When the etch step (*Si)2(*SiF)Si• + SF4(g) → (*Si)2(*SiF)SiF + SF3(g) (the dangling bond taking F from SF4) on F-terminated Si(100)-(2×1) (one F per dimer atom) (1.18 nm² surface cell) is calculated with RPBE//r2SCAN+rVV10 (remark: not checked against measurements), the energy change on adsorption of the intact reactant (negative if bound) is 0.30 eV and the reaction energy before product desorption (relative to isolated reactants) is -1.47 eV.
When the reaction Zn(C2H5)2(g) + H* → ZnC2H5* + C2H6(g) (exchange with a surface group; the molecule's C atom bonds to the surface group's H atom, and the rest of the molecule stays on the surface) at a surface P atom on H-covered In0.5Ga0.5P(001)-2×2 (one H on each dimer, 1.28 nm² cell) is calculated with r2SCAN+rVV10 (remark: not checked against measurements; one random arrangement of the alloy), the energy barrier relative to the adsorbed reactants is 0.73 eV, the energy of the activated complex with the isolated reactants taken as zero is -0.04 eV, the reverse activation barrier E<sub>a</sub>,r with respect to the adsorbed products is 1.42 eV and the overall energy barrier including desorption (largest rise from any state to a subsequent one) is 0.73 eV.
When a nearest-neighbor Si<sub>Ge</sub>–F<sub>O</sub> pair in α-quartz germanium oxide (charge +1, atom: F with 1 Si at 1.59 Å, part of the defect) is calculated with HSE06 ΔSCF on r2SCAN geometries (remark: such values missed their lab check, which had only other elements), the F 1s core-level shift with respect to F_O in the +1 charge state is -1.45 eV.
When an In atom (bonded to 6 O; 3.90 Å from the defect) at an O vacancy (charge +2; the missing O was bonded to 1 In and 3 Zn; nearest metals Zn at 1.8 Å, Zn at 2.0 Å, Zn at 2.2 Å, In at 2.4 Å and Ga at 3.5 Å) in amorphous indium gallium zinc oxide with an atomic ratio of In:Ga:Zn = 1:1:4 is calculated with r2SCAN meta-GGA (remark: such values missed their lab check, which had only other elements; a learned potential made the glass; the sign means little, as η is near 1), the nuclear quadrupole interaction constant C_Q(¹¹⁵In) is 150 MHz and the quadrupolar asymmetry parameter η<sub>Q</sub> is 0.90.